TbMnSi in P4/nmm; DFT (r2SCAN); number of electrons in occupied 5d states per Tb atom: 2.2; occupied Tb 5d band centre relative to E_F: -2.10 eV; number of electrons in occupied 3d states per Mn atom: 5.6; occupied Mn 3d band centre relative to E_F: -3.20 eV; number of electrons in occupied 3p states per Si atom: 3.4; occupied Si 3p band centre relative to E_F: -2.72 eV
ZrPt3Zn2 in P-3m1; DFT (r2SCAN); formation energy from the elements: -0.79 eV atom⁻¹